Computed values

## Ca₃PtGa₃Ge₂ (calcium platinum gallium germanide) [P-62m]
DFT (r2SCAN) results
Ge 4s orbital occupancy per atom: 1.5
normalized first moment of the occupied Ge 4s projected density of states about EF: -8.14 eV
Ge 4p orbital occupancy per atom: 3.5
normalized first moment of the occupied Ge 4p projected density of states about EF: -1.97 eV